Simulation summary

## LiPd2Pt (space group Cmmm)
r²SCAN results
magnetic moment per atom: 0.00 μB/atom

## Al3Co4Ta (space group No. 139)
r²SCAN results
in-plane strain for the best match to the MgO(001) substrate without symmetry breaking: 2.6 %
minimal coincident interface area (MCIA) with MgO(001) at 2% tolerance: 150 Å²
misfit strain for the best simple symmetry-preserving match to MgO(001): 2.6 %
lattice mismatch strain with the MgO(001) substrate at the best simple match: 2.6 %

## trigonal Ag2F (01-11) on top of defect chalcopyrite ZnIn2Te4 (100)
r2SCAN+rVV10 results
shortest interatomic distance across the interface: 2.72 angstrom
dipole-induced potential shift at the interface: -0.871 eV

## monoclinic NbSb2 (20-1) on top of tetragonal CaMoO4 (001)
r2SCAN+rVV10 results
remark: this method failed a lab check: work of separation
W_sep: 0.364 J/m2

## trigonal TiSe2 (0001) on top of wurtzite-stannite Cu2ZnSiS4 (010)
r2SCAN+rVV10 results
shortest interatomic distance across the interface: 2.51 angstrom
dipole-induced potential shift at the interface: 0.412 eV

## monoclinic NbAs2 (20-1) on top of chalcopyrite MgGeAs2 (110)
r2SCAN+rVV10 results
remark: this method failed a lab check: work of separation
W_sep: 1.35 J/m2

## P63/mmc Co(0001) on P-3m1 MgBr2(0001)
r2SCAN+rVV10 results
shortest interatomic distance across the interface: 2.93 angstrom
dipole-induced potential shift at the interface: 1.38 eV

## chalcopyrite As2BeSn (space group No. 122)
an estimate of the branch point (r2SCAN+rVV10) results
branch-point energy relative to the valence band maximum: 0.04 eV

## orthorhombic ZrGeTe4 (010)/tetragonal AlGaAs2 (100) [zincblende (110)] stack, fit 3
r2SCAN+rVV10 with HSE06 band edges results
valence band lineup (ZrGeTe4 measured from AlGaAs2): 0.353 eV
conduction band lineup (ZrGeTe4 measured from AlGaAs2): -0.759 eV

## rosiaite (O6PbSb2)
r²SCAN results
magnetic moment per atom: 0.00 μB/atom

## hexagonal YCu5 (0001) on top of cubic BeS (110)
r2SCAN+rVV10 results
shortest interatomic distance across the interface: 2.19 angstrom
dipole-induced potential shift at the interface: -0.385 eV

## cubic ZnS (110)/cubic AgCl (110) stack, fit 3
r2SCAN+rVV10 with HSE06 band edges results
valence band lineup (ZnS measured from AgCl): -0.0693 eV
conduction band lineup (ZnS measured from AgCl): 0.976 eV